{"formula": "amorphous HfO2 with 6.7 OH per nm²", "case": "reaction O-H* + Hf(NMe2)4 → O-Hf(NMe2)3* + HNMe2 (Hf(NMe2)4 = tetrakis(dimethylamido)hafnium) at a full inhibitor layer of (3-aminopropyl)triethoxysilane (bound by APTES + H* → SiC7H18NO2* + C2H6O; 1.7 per nm²), less one molecule per cell,, 1.19 nm² cell, gas at 10 Pa", "xc": "transition-state theory on r2SCAN+rVV10", "remark": "not checked against measurements; one patch of a glass that a learned potential made; the reference layer relaxed to a lower form; with estimated vibrations", "log10 of the net rate per site in s⁻¹, ignoring competing reactions (150 °C)": 4.1, "log10 of the net rate per site in s⁻¹, ignoring competing reactions (250 °C)": 4.1, "log10 of the net rate per site in s⁻¹, ignoring competing reactions (350 °C)": 3.5}
{"formula": "clean Ru(0001)", "case": "reaction [C2H3O2]* + HfCp2Me2 → Me* + [C2H3O2]Hf(C5H5)2Me* (HfCp2Me2 = bis(cyclopentadienyl)dimethylhafnium) at a full inhibitor layer of acetic acid (bound by AcOH → C2H3O2* + ½ H2; 7.6 per nm²), less one molecule per cell,, 1.57 nm² surface unit cell", "xc": "optB88-vdW//r2SCAN+rVV10", "remark": "not checked against measurements; a product has no bond to the surface, and might desorb", "reaction energy (from the separated reactants to the adsorbed products) [eV]": -1.07}
{"formula": "bare W(110)", "case": "reaction Mo(cht)(CO)3 → Mo(cht)(CO)2* + CO* (Mo(cht)(CO)3 = tricarbonyl(cycloheptatriene)molybdenum) at a full inhibitor layer of pyridine (bound by pyridine → C5H4N* + ½ H2; 4.7 per nm²), 1.48 nm² cell, gas at 10 Pa", "xc": "transition-state theory on rev-vdW-DF2//r2SCAN+rVV10", "remark": "not checked against measurements; a higher saddle may lie on the way; the inhibitors move aside, over an unknown barrier; with estimated vibrations", "Arrhenius activation energy of the reaction from the adsorbed state (250 °C) [eV]": 2.71, "log10 of the rate constant of the reaction from the adsorbed state in s⁻¹ (250 °C)": -16.4, "log10 of the reverse rate constant in s⁻¹ (250 °C)": -9.9, "log10 of the reaction probability per collision (250 °C)": -30.3}
{"formula": "clean Cu(111)", "case": "(1-ethyl-1,4-cyclohexadiene)(ethylbenzene)ruthenium adsorbed on a full inhibitor layer of butanethiol (bound by BuSH → C4H9S* + ½ H2; 6.1 per nm²), less one molecule per cell,, supercell area 1.48 nm², p_gas = 10 Pa", "xc": "transition-state theory on optB88-vdW//r2SCAN+rVV10", "remark": "not checked against measurements; with estimated vibrations", "log10 of the equilibrium fractional coverage by the intact molecule, ignoring reactions (250 °C)": -7.2}
{"formula": "bare TiN(100) slab", "case": "reaction [C6H6N]* + Co(CO)3(NO) → [C6H6N]Co(CO)2(NO)* + CO at a full inhibitor layer of aniline (bound by aniline → C6H6N* + ½ H2; 4.5 per nm²), 1.78 nm² surface unit cell", "xc": "r2SCAN+rVV10", "remark": "not checked against measurements", "reaction energy (from the separated reactants to the adsorbed products) [eV]": 2.12, "reaction energy (from the separated reactants to the separated products) [eV]": 2.13}
{"formula": "amorphous Al2O3 with a surface F density of 7.2 nm⁻²", "case": "reaction [C6H6N]H* + Ru(EtCp)2 → [C6H6N]Ru(EtCp)* + EtCpH (Ru(EtCp)2 = bis(ethylcyclopentadienyl)ruthenium) at a full inhibitor layer of aniline (bound by aniline → aniline*; 0.9 per nm²), supercell area 1.11 nm², p_gas = 10 Pa", "xc": "transition-state theory on HSE06-D3(BJ)//r2SCAN+rVV10", "remark": "not checked against measurements; one patch of a glass that a learned potential made; the separated products may be too high; the slab has a lower form; with estimated vibrations", "Arrhenius activation energy of desorption of the gaseous product (250 °C) [eV]": 0.90, "log10 of the rate constant of desorption of the gaseous product in s⁻¹ (250 °C)": 9.4}
{"formula": "SiOCH, modeled as methylated amorphous SiO2 with 2.8 Si-CH3 and 1.4 OH per nm²", "case": "dicarbonyl(cyclopentadienyl)cobalt adsorbed on a full inhibitor layer of acetic acid (bound by AcOH + OH* → C2H3O2* + H2O; 0.7 per nm²), 1.45 nm² surface unit cell", "xc": "optB88-vdW//r2SCAN+rVV10", "remark": "not checked against measurements; one patch of a glass that a learned potential made; the slab may have a lower form", "molecular adsorption energy (negative if bound) [eV]": -0.93}
{"formula": "hydroxylated ZrO2(-111) in the monoclinic phase, with 4.5 bridging OH/nm²", "case": "reaction O-H* + Mo(cht)(CO)3 → O-Mo(CO)3(cht·H)* (Mo(cht)(CO)3 = tricarbonyl(cycloheptatriene)molybdenum), supercell area 1.33 nm², p_gas = 10 Pa", "xc": "transition-state theory on HSE06-D3(BJ)//r2SCAN+rVV10", "remark": "r2SCAN+rVV10 missed its lab check on sticking probabilities; a lower, reacted state exists; includes a rearrangement of the surface; the product can fall back, so it assumes a further step that takes 1 s", "log10 of the net rate per site in s⁻¹, ignoring competing reactions (150 °C)": -6.1, "log10 of the net rate per site in s⁻¹, ignoring competing reactions (250 °C)": -7.8, "log10 of the net rate per site in s⁻¹, ignoring competing reactions (350 °C)": -8.9, "log10 of the net rate per site in s⁻¹, ignoring competing reactions (450 °C)": -9.7}